crystal; symmetry; case; functional; remark; frequency of the lowest phonon-scattering resonance, sharp or broad, determined from scattering phase shifts [THz]
GaAs; -; Zn in an interstitial position (Zn_i), defect charge of +2; HSE06 (partly with r²SCAN force constants) + T-matrix; "not checked against measurements; the defect's scattering is probably a little low; a charged defect's resonance can depend on the cell's size"; 3.6
4H-SiC; -; C-site Ta (Ta_C), 4H, C(k) site, q = +2, 1 unpaired e⁻, off-center Ta; r²SCAN + T-matrix; "not checked against measurements; the defect's scattering is probably a little low; a charged defect's resonance can depend on the cell's size; leaves out scattering by the defect's spin or reorientation"; 2.9
diamond (C); -; Pt substitutional (Pt_C), defect charge +1, spin magnetic moment 1 μ_B; r²SCAN + T-matrix; "not checked against measurements; leaves out scattering by the defect's spin or reorientation; rough, as its electronic state depends on the k-points; the force constants are rough"; 3.9
β-Ga2O3; C2/m; Nb on Ga's site, octahedral Ga site, charge +2; PBEsol (partly with r²SCAN force constants) + T-matrix; "not checked against measurements; the defect's scattering is probably a little low; a charged defect's resonance can depend on the cell's size"; 2.5
cubic BAs; F-43m; Co on B's site, charge -1, 3 unpaired electrons; PBEsol (partly with r²SCAN force constants) + T-matrix; "not checked against measurements; leaves out scattering by the defect's spin or reorientation; from a small supercell, whose images affect the defect strongly"; 3.5
Si; -; Br substitutional (Br_Si), defect charge of +1; PBEsol (partly with r²SCAN force constants) + T-matrix; "not checked against measurements; rough, as its electronic state depends on the k-points"; 2.0
wurtzite AlN; P63mc; As on N's site, charge +1, 1 unpaired electron; PBEsol (partly with r²SCAN force constants) + T-matrix; "not checked against measurements; the defect's scattering is probably a little low; a charged defect's resonance can depend on the cell's size; leaves out scattering by the defect's spin or reorientation; from a small supercell, whose images affect the defect strongly; sensitive to a small gap between the defect's levels"; 3.2